Q: What does scalar-relativistic r²SCAN give for a neutral Be atom interacting with a neutral S atom in vacuum (lowest-lying state found, unrestricted orbitals)?
A: The expectation value of S² at a separation of 0.3 Å is 0.00, the expectation value of S² at a separation of 0.35 Å is 0.00, the expectation value of S² at a separation of 0.4 Å is 0.00, the expectation value of S² at a separation of 0.45 Å is 0.00, the expectation value of S² at a separation of 0.5 Å is 0.00 and the expectation value of S² at a separation of 0.6 Å is 0.00.

Q: What does scalar-relativistic r²SCAN give for a neutral Ti atom interacting with a neutral V atom in vacuum (lowest-lying state found, unrestricted orbitals)?
A: The expectation value of S² at a separation of 0.5 Å is 0.76, the expectation value of S² at a separation of 0.6 Å is 0.75, the expectation value of S² at a separation of 0.7 Å is 0.75, the expectation value of S² at a separation of 0.8 Å is 0.75, the expectation value of S² at a separation of 0.9 Å is 0.75 and the expectation value of S² at a separation of 1 Å is 0.75.

Task: estimate the scalar-relativistic r²SCAN result for a neutral Pt atom interacting with a neutral Au atom in vacuum (lowest-lying state found, unrestricted orbitals).
Answer: expectation value of S² at a separation of 1 Å 0.76, expectation value of S² at a separation of 1.1 Å 0.86, expectation value of S² at a separation of 1.2 Å 3.76, expectation value of S² at a separation of 1.3 Å 1.54, expectation value of S² at a separation of 1.4 Å 0.76 and expectation value of S² at a separation of 1.5 Å 0.76

Task: estimate the scalar-relativistic r²SCAN result for a neutral V atom interacting with a neutral Bi atom in vacuum (lowest-lying state found, unrestricted orbitals).
Answer: expectation value of S² at a separation of 2.2 Å 2.87 and expectation value of S² at a separation of 2.4 Å 3.27